First-principles data

r2SCAN+rVV10 gives a film of orthorhombic osmium diantimonide (010) on orthorhombic scandium(III) sulfide (001) a work of separation of 0.47 J/m², a shortest distance across of 2.51 Å and an interface dipole of 0.19 eV.
r2SCAN+rVV10 predicts that a film of cubic aluminum(100) on orthorhombic Li<sub>2</sub>PdO<sub>2</sub>(011) (remark: this method failed a lab check: work of separation) has a work of separation of 1.09 J/m².
r2SCAN+rVV10 predicts that TaN-terminated tantalum nitride (0001) (ε-TaN type) covered by scandium(0001) (remark: this method failed its lab check) has a work of separation of 5.04 J/m², a work of adhesion (at most twice the metal's surface energy) of 3.00 J/m² and a contact angle of 0 degrees.
r2SCAN+rVV10 predicts that I-42m Cu2WS4(001) on Pnma NdScO3(100) has a work of separation of 0.38 J/m², a shortest distance across of 2.87 Å and an interface dipole of -0.13 eV.